First-principles data

According to revTPSS, Hf3Os2AuIn [Cmmm] has a formation enthalpy of -0.47 eV/atom.
At the r2SCAN level, ordered Cs0.5K0.5Ge [P23, cubic] shows a net magnetization of 0.00 Bohr magnetons per atom.
At the HSE06 level, LiBeAlSi3As6 [P21] shows a theoretical smallest direct band-gap energy Eg,dir of 1.67 eV and a theoretical Eg^SOC of 1.60 eV.
According to r²SCAN+U+rVV10, CuO [P-1, triclinic] has an energy gain of the FM state over the most stable alternative spin configuration of -63.4 meV per magnetic atom.
According to r²SCAN+rVV10, Ta2Se(001) [P4/nmm, tetragonal] has a specific surface energy of 0.27 J/m^2.
According to r2SCAN, CdInAlGeP4 [I-4] has a formation enthalpy of -0.35 eV/atom.
According to r2SCAN, NaGdGe38Te8Se32 [P1, triclinic] (remark: the magnetic order is undecided) has a net magnetization of 0.09 Bohr magnetons per atom.
At the r2SCAN level, Nd2O2Se(01-11) [P-3m1, trigonal] (remark: 4f levels left out) shows an ionisation energy of 4.85 eV.
According to HSE06, tetragonal Na3PS4 has a formation enthalpy of -0.98 eV/atom.
At the HSE06 level, CsY2AgSe4 [Cmcm] shows a theoretical energy band gap of 2.02 eV.
According to r2SCAN, NaLa2OsO6 [P21/c] has a bulk modulus of 116 GPa.
At the r²SCAN+rVV10 level, BiMnSbSeS3 [Cmc21] shows a largest atom-resolved magnetic moment of 4.27 μ_B, a magnetization of 0.00 T and an energy gain of the FM state over the most stable alternative spin configuration of -16 meV per magnetic atom.